Stillinger-Weber (force field) predicts that triclinic Cd8Zn3HgS2Se10 (P1, #1) has a cell volume per atom of 25.9 Å3/atom.
DFT (PBEsol) predicts that the trigonal In3P2As (11-20) surface (P3m1, #156) (4.2-Å-thick slab) has an electron affinity (EA) of 3.52 eV.